compound	space group	case	functional	remark	result
clean (100)-oriented TiN surface	-	reaction [C4H9S]* + Ru(chd)(CO)3 → [C4H9S]Ru(chd)(CO)2* + CO (Ru(chd)(CO)3 = tricarbonyl(1,3-cyclohexadiene)ruthenium) at a full inhibitor layer of butanethiol (bound by BuSH → C4H9S* + ½ H2; 5.6 per nm²), lateral cell area: 1.78 nm²	optB88-vdW//r2SCAN+rVV10	not checked against measurements; from a constrained structure, not a true saddle; the reference layer relaxed to a lower form	transition-state energy relative to the separated reactants 5.21 eV
monoclinic HfO2	P2_1/c	V_O defect, charge -2, spin 1, on the O site with 4 Hf at a mean 2.20 Å, about C1 symmetry, nucleus: Hf with 6 O at 2.09 to 2.25 Å, 3.25 Å from the atom with the most spin	PBEsol on HSE06 geometries	hardly checked against measurements for such a metal; the ground state is unsure; the orbital term is left out, and may be large; the isotropic part lacks core polarization	A_iso(¹⁷⁷Hf) -3.43 MHz; dipolar ¹⁷⁷Hf hyperfine coupling constant T (A∥ = a_iso + 2T) 3.06 MHz
Cl-loss channel forming RuOCl2⁻ in DEA to gaseous RuOCl3	-	-	r2SCAN-D4//ωB97X-D3(BJ)	not checked against measurements	thermochemical onset at 0 K -0.09 eV
the gas-phase reaction Al(SiH3)Cl2 → Al(SiH3)Cl + Cl	-	-	a collision-limit estimate on PBE0-D3(BJ)	not checked against measurements	upper bound on log10(k∞/s⁻¹) at 200 °C -34.6; upper bound on log10(k∞/s⁻¹) at 300 °C -25.5; upper bound on log10(k∞/s⁻¹) at 400 °C -19.1
the gas-phase dissociative ionization e⁻ + Fe(CO)3(NCMe) → Fe(CO)2(NCMe) + CO⁺ + 2 e⁻	-	NCMe: acetonitrile	B2GP-PLYP-D3(BJ)//ωB97X-D3(BJ)	not checked against measurements; spin-contaminated; a ground state's spin is unsure; an electronic state is unsure	thermochemical onset at 0 K 16.01 eV
amorphous In-Zn oxide (In:Zn = 1:3)	-	Zn atom (with a share of the trapped electrons; neighbours O at 1.92 and 1.94 Å; nearest metal Zn at 2.39 Å; 1.74 Å from the defect) at an O vacancy holding one H (charge -1; as H on metal; the missing O was bonded to 1 In and 3 Zn; nearest metals Zn at 1.5 Å, Zn at 1.7 Å, Zn at 1.8 Å, Zn at 2.6 Å and Zn at 2.9 Å)	r2SCAN meta-GGA	not checked against measurements; a learned potential made the glass; metals trap two of the electrons, and in HSE06 such forms are almost never as stable as charge +1; without the cell's charged background, about 0.2 eV higher per unit of positive charge; with the core hole its sign may differ	Zn 1s binding energy shift without final-state effects, relative to the Zn average in the defect-free film 1.28 eV; ΔEB(Zn 1s, initial state) with respect to the same site in the defect-free cell 1.35 eV
unsupported 8-cation-layer ZrO2 (011) slab cleaved from the antipolar Pbca phase	-	clean slab, indexed to a 10.1 × 5.3 × 5.1 Å bulk cell	LDA on r2SCAN+rVV10 geometries	not checked against measurements	surface energy per unit area (mean of both faces) 1.89 J/m^2; relative energy ΔE referenced to monoclinic P21/c bulk 569.7 meV per cation; bulk energy of the parent phase with respect to monoclinic P21/c bulk 26.4 meV per cation; abs(E_vac(top face) − E_vac(bottom face)) 0.01 eV
amorphous InGaZnO_x (In/Ga/Zn molar ratio 2/1/1)	-	In atom (bonded to 5 O; to 6 O without the defect; 3.22 Å from the defect) at interstitial H (charge +1; as a hydroxyl; nearest metals Ga at 2.5 Å, In at 2.6 Å, In at 2.6 Å, Zn at 2.8 Å and In at 2.9 Å)	LAK on r2SCAN geometries	such values missed their lab check, which had only other elements; a learned potential made the glass	C_Q(¹¹⁵In) 390 MHz
gas-phase reaction Al(CH3CH(CH3)O)Cl2 → Al(CH3)Cl2 + CH3CHO	-	-	RPBE//PBE0-D3(BJ)	not checked against measurements	reaction enthalpy at 298 K 102.8 kJ mol⁻¹
aqueous-phase scission of the tin–oxygen bond in Sn(OH)3-OSn(OH)3 (a molecular model for SnO2) by the OH⁻ ion	-	4 extra explicit H2O, [etchant] = 1 M, hydrolysis pathway	LC-ωPBE-D3(BJ)/SMD//B3LYP-D4	this method missed its lab check; the change with temperature is unreliable; the metal has fewer neighbors than in many solids, so may react far more easily than its film; the metal may hold too few waters; ωB97M-V's barriers on metals are below measured ones; forms with a further bridge, which can be much lower, were left out	decadic logarithm of the Eyring–Polanyi rate per bond in s⁻¹ at 80 °C with etchant at 1 mol dm⁻³ 6.2
O-loss channel forming HfCl2⁻ in DEA to gaseous HfOCl2	-	-	B2GP-PLYP-D3(BJ)//ωB97X-D3(BJ)	not checked against measurements	thermochemical onset at 0 K 6.00 eV
Mg/Si co-substituted wurtzite AlN with cation-site fractions of 8.33% Mg and 8.33% Si	-	(0001)-oriented film at -2% biaxial strain, single Al40Mg4Si4N48 special quasirandom structure	DFT-LDA	the same calculation in r2SCAN+rVV10 missed its lab check	electromechanical coupling factor kt² 4.5 %
amorphous InGaZnO4 with a low mass density of 5.53 g cm⁻³	-	In atom (neighbours O at 2.07, 2.11, 2.12, 2.18 and 2.24 Å; H at 2.43 Å; nearest metal Zn at 3.05 Å; 2.43 Å from the defect) at interstitial H (charge 0; as H on metal; nearest metals Zn at 1.8 Å, In at 2.4 Å, Zn at 2.5 Å, In at 2.9 Å and Ga at 3.2 Å)	HSE06 on r2SCAN geometries	a learned potential made the glass; this method's Ga and In couplings were 30 to 70% too small in two measured radicals; the isotropic part lacks core polarization; this form is never the stable one in HSE06	Fermi contact term for ¹¹⁵In -113 MHz; smallest-magnitude principal value of the ¹¹⁵In hyperfine tensor -109 MHz; ¹¹⁵In HFCC (intermediate-magnitude principal component) -115 MHz; strongest principal hyperfine coupling to the indium-115 nucleus -116 MHz
amorphous InGaZnO_x (In/Ga/Zn molar ratio 5/1/3)	-	O atom (neighbours Ga at 1.90 Å (which has 5 O), Zn at 2.16 Å (4 O), In at 2.16 Å (5 O), Zn at 2.17 Å (5 O); 2.49 Å from the defect) at an O vacancy (charge +2; the missing O was bonded to 3 In and 1 Ga; nearest metals In at 2.3 Å, In at 2.3 Å, Ga at 2.5 Å, In at 2.6 Å and In at 3.4 Å)	LAK with a full core hole on r2SCAN geometries	such values missed their lab check; a learned potential made the glass	O K-edge absorption onset shift relative to the same atom without the defect -0.12 eV; O K-edge XAS centroid shift vs. the same atom in the defect-free structure -0.38 eV
H/Si(110) surface, H-covered everywhere but the reaction site	-	reaction Ge2H6(g) → Ge2H5* + H* (dissociative adsorption) at two bonded surface atoms (bare Si and bare Si), 1.25 nm² slab cell	rev-vdW-DF2//r2SCAN+rVV10	r2SCAN+rVV10 missed its lab check on barriers; other bonds change too; the product isn't quite the equation's	backward reaction barrier 1.12 eV
isolated Sb atom on defective free-standing ML 1T-HfS2 (one V_S, upper S sublayer)	-	adatom site after deposition from below	r2SCAN+rVV10	-	Sb Bader charge 0.30 e; shortest antimony–sulfur distance 2.44 Å; shortest antimony–hafnium distance 3.03 Å
the reaction CH3O* → HCHO* + H* on Ni(111)	-	-	harmonic transition-state theory on RPBE//rev-vdW-DF2	-	log10 kf(200 °C) in s⁻¹ 3.8; log10 kf(300 °C) in s⁻¹ 5.4; log10 kf(400 °C) in s⁻¹ 6.5; log10 of the reverse rate coefficient in s⁻¹ per surface site at 300 °C, for unit coverages of the reacting species 8.1
gaseous IrCp(CO)(NCMe)⁻	-	doublet, in loosely held pieces, anion of: (acetonitrile)(carbonyl)(cyclopentadienyl)iridium	ωB97X-D3(BJ)	-	Hirshfeld charge q(Ir) -0.12 e; Hirshfeld spin density on Ir 0.70
β-Si3N4(0001) slab terminated by 6.0 NH2 and 6.0 NH per square nanometer of surface	-	Cl atom (in Cl4H2NSi2; bonded to Si; Cl-Si 2.09 Å) of the adsorbed product of the step N-Si(SiCl3)Cl2* + NH3 → N-Si(SiCl3)Cl(NH2)* + HCl (earlier: Si2Cl6 binds at N-H and loses Cl as HCl; SiCl3 = trichlorosilyl), surface coverage 0.67 nm⁻²	r2SCAN ΔSCF on r2SCAN+rVV10 geometries	its lab check passed, but had no case like this; the product may have lower forms	Cl 2p3/2 binding energy (referenced to the vacuum level of the adsorbate-free surface, calibrated to one measured line) 203.77 eV
cubic Y2O3	Ia-3	Zr on Y's site, in its lowest form at each charge	r2SCAN meta-GGA	its two charges lie on unlike sites or axes; not checked against measurements	(0/-) CTL above the VBM 4.61 eV; pressure coefficient of the (0/-1) transition level relative to the valence band maximum 28 meV/GPa; pressure coefficient of EC − ε(0/-1) -1 meV/GPa
superlattice built from repeated rutile TiO2/GeO2 (001) bilayers	-	3 and 1 cation planes in turn, stress-free, space group Amm2, the ideal rutile cell's axes a ≤ b, single domain at 0 K and fixed strain	r2SCAN+rVV10 with PBEsol's Born charges and ε∞	this method missed its lab check; the cell is polar, so this may be a frozen ferroelectric's response; undoped rutile TiO2 comes out much too soft	Tr(ε_static)/3 79.3; zero-frequency relative permittivity along the layer normal 107; static dielectric constant ε0 in the a direction 65.3; static dielectric constant along b 65.3; static dielectric constant along c 107
Al3O3N in the amorphous state	-	reaction Al-O + H2O → Al-OH + H-O of one molecule with one Al-O bond, one representative 1.79 Å bond, attacked Al coordinated by 2 O and 2 N, leaving O by 3 Al at 89° and 131° to that bond	r2SCAN on r2SCAN+rVV10 geometries	barely checked against measurements; a learned potential made the glass; probably about 0.2 eV too low, to judge by coupled cluster on molecules; the search is unsure in glasses with a metal; the attacked bond doesn't fully break	TS energy (relative to the isolated molecule and bare glass) 1.98 eV
ZrSiO4	I41/amd	vacancy of Zr, charge +1, spin 1/2, about C1 symmetry, nucleus: O with 1 Si at 1.63 Å and 2 Zr at 2.11 to 2.32 Å, 2.77 Å from the atom with the most spin	HSE06 hybrid DFT	the state is in doubt	¹⁷O HFC principal value Aii (lowest in magnitude) -0.45 MHz; intermediate-magnitude principal value of the ¹⁷O hyperfine tensor -0.58 MHz; ¹⁷O A-tensor eigenvalue of largest magnitude -16.1 MHz; core spin-polarisation contribution to A_iso(¹⁷O) 4.04 MHz
the gas-phase reaction Sn(OiPr)2 → SnH(OiPr) + Me2CO	-	-	transition-state theory on PBE0-D3(BJ)	not checked against measurements; the saddle lies below the separated products	log10(k∞/s⁻¹) at 200 °C 1.4; log10(k∞/s⁻¹) at 300 °C 3.6; log10(k∞/s⁻¹) at 400 °C 5.1
CuAl2	I4/mcm	free-standing 1.1 nm thick (100) film, 11 atomic layers, both faces Al-terminated and cut 1.09 Å above the next Al layer, 300 K, current along [010]	PBEsol on rescaled r2SCAN geometries	not checked against measurements	ballistic-limit G/W 12.7 G₀/nm; Sharvin conductance per unit area 0.894 ×10¹⁵ S/m²; ballistic conductance per unit area relative to bulk 0.937; conductivity relative to bulk at the same constant relaxation time 0.824
unsupported MgO(100) film (NaCl structure, Fm-3m, 8 cation layers)	-	2×2 supercell, 1 H2O adsorbed on each surface per 35 Å² cell	r2SCAN+rVV10	not checked against measurements; sensitive to the arrangement of H	abs(E_vac(top face) − E_vac(bottom face)) 0.00 eV; shift in bulk-based ionization potential from the bare-slab value (averaged over both surfaces) 0.09 eV
substitutional Br at a lattice site 4.5 Å below the stepped Rh(211) surface	-	-	BEEF-vdW on rescaled rev-vdW-DF2 geometries	the same calculation in rev-vdW-DF2 missed its lab check on pure metals	E_sub (Br from HBr(g) − ½H2(g), Rh to Rh(s)) 3.28 eV
isolated neutral Li–Fe atom pair	-	collision treated classically, repulsive wall only, lowest state found, as a function of relative translational energy	scalar-relativistic LDA	not checked against measurements	momentum-transfer cross section at 100 eV 1.42 Å²; momentum-transfer cross section at 300 eV 0.722 Å²; momentum-transfer cross section at 1000 eV 0.297 Å²; momentum-transfer cross section at 3000 eV 0.113 Å²
Ni_3 cluster supported on a WS2 monolayer	-	lowest-energy structure found, unreacted with the surface	rev-vdW-DF2	the same calculation in r2SCAN+rVV10 missed its lab check	Eb = [n E_adatom/slab − E_cluster/slab − (n − 1) E_slab]/n 0.10 eV; dissociation energy for loss of one atom as an isolated adatom 0.22 eV; per-atom energy with the bulk metal as zero 1.60 eV
2H-MoTe2	P63/mmc	Si on Te's site	DD-RSH-CAM	a lower state may be missing	(0/-) CTL above the VBM 1.01 eV; (0/-) CTL below the CBM 0.13 eV
adsorbed BH on Cu(111)	-	-	rev-vdW-DF2	this method missed its lab check	E_f (vs. BH3(g), H2(g)) -0.30 eV
gas-phase reaction e + Cr(CO)3 → CO⁺ + Cr(CO)2 + 2e	-	-	ωB97M-V//ωB97X-D3(BJ)	not checked against measurements; a ground state's spin is unsure; spin-contaminated	thermochemical onset at 0 K 15.37 eV